Σ11 (332)[1-10] symmetric tilt grain boundary in bcc Mo, pulled along its normal at 0 K with the lateral lattice held, 38-site bicrystal 4.5 Å across at its narrowest with boundaries 13 Å apart, 450 eV cutoff, strain counted from the clean bicrystal's length / DFT-r2SCAN / length of the Mo–Mo bond that lengthens most under the load, at 0% strain: 2.54 Å / largest void radius at 0% strain (measured to the nearest nucleus): 2.0 Å
gas-phase reaction AlMeCl2 + NH3 → AlCl2(NH2) + CH4 / transition-state theory on ωB97M(2)//PBE0-D3(BJ) (remark: not checked against measurements; the barrier from the reactants' complex may be much higher) / log10 of the reaction frequency per molecule (s⁻¹) in 100 Pa of co-reactant at 200 °C: -0.6 / log10 of the reaction frequency per molecule (s⁻¹) in 100 Pa of co-reactant at 300 °C: -0.2 / log10 of the reaction frequency per molecule (s⁻¹) in 100 Pa of co-reactant at 400 °C: 0.2
hydroxylated (101) face of α-cristobalite SiO$_{2}$ with 4.9 OH nm⁻² present as single silanols, band of the bend of CH bonded to two C and Ru (mixed with the C-C stretch of CH bonded to two C and Ru; the 2nd highest in wavenumber of 3 such; 3 modes per cell) at the reacting site before the step O-Ru(EtCp)* + N2H4 → O-Ru(NHNH2)* + EtCpH (earlier: Ru(EtCp)(dmpd) binds at O-H and loses dmpd as Hdmpd; dmpd = 2,4-dimethylpentadienyl), in-plane cell area of 1.6 nm² / rev-vdW-DF2 (remark: not checked against measurements) / absolute IR intensity A per cell (E-field perpendicular to the surface): 11 km/mol
clean W(110) + 3.5 H/nm², recoil ejection of W from the surface, outward normal kick of 11.21 eV, W site with 10 W-W and 1 W-H bonds to the surface, 1.06 Å down from the uppermost atom, 0.85 nm² surface cell at 0 K, one trajectory / r2SCAN molecular dynamics / kinetic energy of the tungsten atom's motion normal to the surface at 162.07 fs into the trajectory: 1.31 eV / kinetic energy of the tungsten atom's motion normal to the surface at 209.6 fs into the trajectory: 0.88 eV / kinetic energy of the tungsten atom's motion normal to the surface at 264.87 fs into the trajectory: 0.69 eV
AlN(10-10) with OH on every surface Al and H on every surface N, one per atom, reaction O-H* + Ti(NMe2)4 → O-Ti(NMe2)3* + HNMe2 (first ligand exchange), A = 0.93 nm² per surface cell / ωB97M-V//r2SCAN+rVV10 (remark: r2SCAN+rVV10 missed its lab check on barriers; a lower path may exist) / E$_{a}$ (relative to the adsorbed state): 0.28 eV / TS energy vs. separated reactants: -0.77 eV / overall reaction barrier, maximum energy rise from any state to a subsequent state, including product desorption: 0.28 eV
reaction Ir(CH2CHCHCH2)(Cp)* → Ir(CH2CHCCH2)(Cp)* + H* on Ir(211) precovered with 7.7 CO per nm², in-plane cell area 1.82 nm² / optB88-vdW//rev-vdW-DF2 (remark: the same calculation in rev-vdW-DF2 missed its lab check on clean surfaces' barriers; the clean surface was searched harder than the layer; it binds differently on the clean surface) / ΔE$_{a}$,app (covered − clean), with gas-phase reference states: 2.08 eV
MgO [Fm-3m], Co on Mg's site, charge +2, spin 1/2, about D3d symmetry, nucleus: Mg with 6 O at 2.07 to 2.13 Å, 2.99 Å from the atom with the most spin, mean of 12 alike / PBEsol on HSE06 geometries (remark: a mean over unlike nuclei or directions; another electronic state than HSE06's) / ∫(ρ↑ − ρ↓) dV over the atom's Voronoi cell: 0.001 electrons
COOH on acac-precovered Ru(0001) (2.5 acac/nm²), 1.59 nm² cell, acac: acetylacetonate / r2SCAN+rVV10//rev-vdW-DF2 (remark: the same calculation in rev-vdW-DF2 missed its lab check on clean surfaces; the clean surface's cell may differ in width) / change in E$_{ads}$ with respect to the pristine surface (positive = less strongly bound): 0.13 eV